First-principles data

* fluorinated α-Al2O3 (0001) surface with an F coverage of 15.3 nm⁻², reaction Al* + 3 F* + 3 CF3COOH(g) → Al vacancy + Al(CF3COO)3(g) + 3 HF(g) at a top Al atom (originally bonded to 3 O and 3 F), 1.37 nm² cell: ωB97M-V//r2SCAN+rVV10 (remark: r2SCAN+rVV10 missed its lab check on which materials etch) overall energy of reaction per atom etched 4.62 eV
* [VO(NH2OH)(H2O)4]2+ (solvent: water), octahedral, doublet, ligand bound by 1 O on N, protonated at amine N; ligand, in any protonation state: hydroxylamine: B3LYP-D4/C-PCM with 12 explicit outer waters mean bond length from V to the ligand's O on N 2.021 Å, mean distance from vanadium to its oxo oxygen atoms 1.586 Å, mean V–O(aqua) distance 2.110 Å, hydrogen-bond number NHB (donor: solute, acceptor: outer waters) 9, count of accepted hydrogen bonds from outer-sphere water 3